Calculations on HfTa3SiGe (C2) with SevenNet-0 (machine-learned potential) yield an energy of mixing from HfTa3Si2 and HfTa3Ge2 in the Fmm2 structure of 10.43 meV/atom.